DFT results

We ran DFT (r2SCAN) on interstitial B at the coincidence interface of tetragonal MoSi2(110) with Si-terminated 3C-SiC(111) (one solute atom per 0.71 nm², matched at 4:9 surface cells, rotated by 0.1°, SiC strained by -2% and -2.3%) (remark: not checked against measurements; an idealized interface, with no sites tried inside the SiC; a lower, rearranged form isn't counted; includes a transfer of charge that parted faces wouldn't have) and found that its free-surface segregation energy from an interstitial site in bulk MoSi2 (negative if bound), solute on the SiC fracture surface is -2.79 eV.

When interstitial N at the coincidence interface of tetragonal MoSi2(110) with O-terminated α-quartz SiO2(0001) (A = 1.59 nm² per solute, coincidence lattice of 9:7 surface meshes, azimuthal rotation 19°, SiO2 strained by 4.4% and 4%) is calculated with DFT (r2SCAN) (remark: not checked against measurements; an idealized interface, with no sites tried inside the SiO2; the partner has distorted; the conductor would break within itself first; the fracture surfaces are metastable; the bare oxygen-rich face may have a lower form), the free-surface segregation energy from an interstitial site in bulk MoSi2 (negative if bound), solute on the MoSi2 fracture surface is -4.60 eV.